crystal, space group, method, bulk modulus [GPa]
tetragonal ZrTiGe, P4/nmm, GGA-PBEsol, 120
tetragonal W4Ta, I4/mmm, PET-OMAD-S (machine-learned potential), 267
trigonal Mg5HgS3Se3, P3m1, GGA-PBEsol, 52
Ca2ZnCd3Ga2Al2, C2, PET-OMat-S (machine-learned potential), 50
cubic NiCa4, Pm-3m, HSE, 24
cubic AlNaGe, F-43m, PET-OMAD-S (machine-learned potential), 54
hexagonal TiHfCSb, P6_3mc, GGA-PBEsol, 151
trigonal InSrO6I, P312, GGA-PBEsol, 88
rhombohedral B5P2As2Sb, R3m, GFN1-xTB (tight binding), 151
Ag2SnTe3, Cmc21, PET-OMat-S (machine-learned potential), 36
trigonal Ga2Ni3Mn, P-3m1, SevenNet-0 (machine-learned potential), 145
ScHf2Cu3, P4/mmm, PET-OMAD-S (machine-learned potential), 110
Li2HgGeS2Se2, C2, PET-OMat-S+D3(BJ) (machine-learned potential), 42
Mo2WAl, Fm-3m, GGA-PBEsol, 239
trigonal MoAl2Sr2BaO9, P-3m1, PET-MAD-S 1.6+D3(BJ) (machine-learned potential), 166
tetragonal AgAuZr2, P4mm, SevenNet-0 (machine-learned potential), 110
VMo2, Cmcm, GGA-PBEsol, 256
Sr4SbBiO, I4mm, MACE-MPA-0+D3(BJ) (machine-learned potential), 43
tetragonal ordered AlAs0.25Sb0.75, I-42m, GGA-PBEsol, 58
tetragonal ordered Sr0.5Ca0.5O, I4_1/amd, PET-OMat-S+D3(BJ) (machine-learned potential), 99
cubic Bi4PtPd3Lu4, P-43m, r²SCAN, 93
CuAgGa2O4, P2/m, r²SCAN, 166
orthorhombic HgCu2GeSe2Te2, Fmm2, PET-MAD-S 1.6 (machine-learned potential), 54
orthorhombic Ti2Si3C5, Imm2, PET-OMat-S (machine-learned potential), 180